[r2SCAN+rVV10] NiCl2(10-14) with one added NiCl2 unit, reaction Ni* + 2 Cl* + NH3(g) → NiCl2(NH3)(g) at the added Ni atom (originally bonded to 4 Cl), 1.44 nm² cell (remark: not checked against measurements): overall reaction energy per atom removed = 0.16 eV
[r2SCAN with HSE06 band edges] cassiterite (tin dioxide), Se(O) defect, growth conditions chosen to minimise the dopant's formation energy, chemical potentials of -0.37 eV (Se) and -2.54 eV (O) referenced to the elements (remark: not checked against measurements): formation energy with Fermi level at valence band top (charge +1) = 1.95 eV, formation energy with Fermi level at valence band top (charge 0) = 3.45 eV
[RPBE on r2SCAN geometries] an extra Sn atom in amorphous Ta50Si20N30, relaxed from the largest voids, mean over sites (remark: not checked against measurements; a learned potential made the glass): solution energy (against bulk Sn) = 1.78 eV
[PBEsol] AlN(10-10) surface with each top-layer Al capped by one NH2 and each top-layer N by one H, band of the bend of NH bonded to three Al (the higher in wavenumber of 2 such; 2 modes per cell) at the reacting site before the step N-H* + HfCl4 → N-HfCl3* + HCl, cell area 0.9 nm²: harmonic wavenumber (intensity-weighted mean) = 999 cm-1
[LAK on r2SCAN geometries] non-crystalline In-Zn oxide of metal composition In:Zn = 1:5, Zn atom (bonded to 4 O; 3.34 Å from the defect) at an O vacancy holding one H (charge +1; as H on metal; the missing O was bonded to 1 In and 3 Zn; nearest metals Zn at 1.9 Å, Zn at 2.0 Å, In at 2.4 Å, Zn at 2.8 Å and Zn at 3.1 Å) (remark: such values missed their lab check; a learned potential made the glass): quadrupole coupling C_Q of ⁶⁷Zn = 25.6 MHz
[HSE06-D3(BJ)//r2SCAN+rVV10 with a ωB97M-V cluster correction] H-covered Si(001)-2×1, strained by +3.0% in its plane, reaction H* + H* → H2(g) (recombinative desorption) at the two atoms of one dimer (Si-H and Si-H), 2.51 nm² surface cell (remark: r2SCAN+rVV10 missed its lab check on barriers): activation barrier = 2.84 eV, reverse barrier (from the adsorbed products) = 0.62 eV
[r2SCAN ΔSCF on r2SCAN+rVV10 geometries] (101) face of alpha-cristobalite SiO2 carrying 4.9 hydroxyls per square nanometre as single silanols, Cl atom (in Cl2Hf; bonded to Hf; one of 2 alike) of the adsorbed product of the step O-H* + O-HfCl3* → (O)2HfCl2* + HCl (earlier: HfCl4 binds at O-H and loses Cl as HCl), surface coverage 0.61 nm⁻² (remark: its lab check passed, but had no case like this; the product may have lower forms): core-level Cl 2p3/2 binding energy (from the vacuum level of the adsorbate-free surface, calibrated to one measured line) = 205.15 eV
[optB88-vdW//rev-vdW-DF2] reaction Ni(Cp)* → Ni* + (Cp)* on Al/Ni-terminated NiAl(110) precovered with 2.1 I per nm², surface cell area 0.94 nm² (remark: the same calculation in rev-vdW-DF2 missed its lab check on clean surfaces' barriers; only an estimate, as no saddle converged): activation barrier from the adsorbed reactant = 1.56 eV, reverse activation barrier from the separately adsorbed products = 0.46 eV, energy of the transition state less that on the clean surface, both relative to the gas = -0.32 eV
[r²SCAN] InGaZnO4 with an amorphous structure, O atom (bonded to 2 In and 1 Ga; 3.13 Å from the defect) at an O vacancy holding one H (charge -1; as H on metal; the missing O was bonded to 2 In and 1 Zn; nearest metals In at 1.9 Å, Zn at 2.2 Å, In at 2.2 Å, Ga at 3.3 Å and Ga at 3.6 Å) (remark: such values missed their lab check; a learned potential made the glass; it may ionize in a larger cell; metals trap two of the electrons, and in HSE06 such forms are almost never as stable as charge +1; includes a lasting rearrangement of the glass): quadrupole coupling C_Q of ¹⁷O = 4.30 MHz, field-gradient asymmetry η = 0.49
[r²SCAN] non-crystalline Ga-Zn oxide of metal composition Ga:Zn = 1:1, O atom (bonded to 2 Ga and 1 Zn; 3.51 Å from the defect) at an O vacancy holding two H (charge +2; as one H on metal and a hydroxyl; the missing O was bonded to 2 Ga and 1 Zn; nearest metals Ga at 1.7 Å, Ga at 2.1 Å, Zn at 2.2 Å, Zn at 3.3 Å and Zn at 3.5 Å) (remark: not checked against measurements; a learned potential made the glass; without the cell's charged background, about 0.2 eV higher per unit of positive charge; with the core hole its sign may differ): initial-state O 1s binding-energy shift (relative to its element's mean in the defect-free film) = -0.63 eV, initial-state O 1s binding-energy shift (relative to the same atom without the defect) = -0.36 eV
[RPBE-D3//r2SCAN+rVV10] AlMe3 adsorbed on amorphous Al2O3 with 7.2 F per nm², molecularly adsorbed at 0.90 per nm² (remark: not checked against measurements; partly dissociated, with a bond stretched by over 18%; one small patch, and a learned potential made the glass; the surface is metastable, as it has a lower form; at best metastable, as a reacted form is lower in r2SCAN+rVV10; a bond of the surface opens): adsorption energy (against half a free Al2Me6 molecule) = -0.91 eV
[r2SCAN+rVV10] Y-doped wurtzite Al0.75Sc0.25N with Y on 8.33% of cation sites, fully relaxed, single Al32Sc12Y4N48 SQS: longitudinal sound speed along c at open circuit = 8.72 km/s
[LC-ωPBE-D3(BJ)/SMD//B3LYP-D4] step [Si(OH)(BH3)(SiH3)2]⁻ + H2O2 → [Si(OH)(BH3)(SiH3)(OSiH3)]⁻ + H2O in aqueous medium, 1 mol dm⁻³ in pure water, undissociated forms, no explicit solvent (remark: checked against only a few measurements): Gibbs energy of reaction at 25 °C = -511.2 kJ/mol
[r2SCAN+rVV10] single Pb adatom on a free-standing pristine 1H-WS2 monolayer, at its adsorption site: Bader charge of Pb = 0.25 e, Hirshfeld moment of Pb = 1.44 μB, net spin moment = 2 μB, shortest Pb-S distance = 2.69 Å
[BEEF-vdW on rescaled rev-vdW-DF2 geometries] N diffusion into the Al/Sc-terminated Al3Sc(111) surface, 1.1 N nm⁻², initial state: lowest-energy site ≤ 2.15 Å deep, final state: lowest-energy site 2.15–4.3 Å deep (remark: not checked against measurements): overall barrier (without zero-point energy) = 1.33 eV
[B2GP-PLYP-D3(BJ)//ωB97X-D3(BJ)] gas-phase dissociation AlF3(OMe2) → AlF2(OMe2) + F (remark: not checked against measurements): bond dissociation energy at 0 K = 7.10 eV